Computed values

C₁₆O₄₈Ti₇W in P-1, #2, (-1 1 1) surface plane | r²SCAN | vacuum work function: 5.8 eV